DFT results

Calculations on the Sc-N pair (Sc_Hf–N_O) in o-HfO2 (space group Pca21, No. 29) (charge +3, spin 1/2, on the O site with 3 Hf at a mean 2.10 Å, about C1 symmetry, nucleus: Hf with 7 O at 2.08 to 2.30 Å, 3.05 Å from the atom with the most spin) with r²SCAN on HSE06 geometries (remark: the electron may be partly the host's own) yield a N↑ − N↓ in the atom's Voronoi cell of 0.010 electrons.